Calculated properties

| Crystal | System | Method | Remark | Quadrupole coupling C_Q of ⁶⁷Zn [MHz] |
|---|---|---|---|---|
| low-density a-InGaZnO<sub>4</sub> (ρ = 5.24 g/cm³) | Zn atom (bonded to 5 O; to 4 O without the defect; 3.97 Å from the defect) at an O vacancy holding one H (charge -1; as H on metal; the missing O was bonded to 1 In, 2 Ga and 1 Zn; nearest metals Zn at 1.6 Å, In at 2.0 Å, Ga at 2.3 Å, In at 3.2 Å and Ga at 3.4 Å) | HSE06 on r²SCAN geometries | such values missed their lab check; a learned potential made the glass; it may ionize in a larger cell; metals trap two of the electrons, and in HSE06 such forms are almost never as stable as charge +1 | 15.2 |